Simulation summary

We ran HISS on a C dangling bond (backed by three Si, a C adatom over a second-layer C) near the interface of SiO2 on the polar faces of 4H-SiC (0.5 Å into the amorphous SiO2 from interface 1, the Si face, (0001), of 4H-SiC against SiO2, total charge 0, reaction: among the atoms of C• + H2O, a step that breaks Si-C and O-H and forms C-H) (remark: one path at one site in one model; not checked against measurements) and found that its EFS − E(DB⁰) − E(H2O, gas) is -3.39 eV.

When Si dangling bond back-bonded to one Ge, one O and one Si near the interface of HfO2/SiO2 on Si0.75Ge0.25(001) pseudomorphically strained to Si (0.6 Å into the Si0.75Ge0.25 from interface 1, the upper (001) face of Si0.75Ge0.25 against SiO2, total charge 0, reaction: Si• + H2O → Si-OH + H) is calculated with r²SCAN (remark: one path at one site in one model; the released atom ends up bonded, not free; an end point may not be fully relaxed; the products have a lower arrangement; not checked against measurements), the EFS − E(DB⁰) − E(H2O, gas) is -0.38 eV.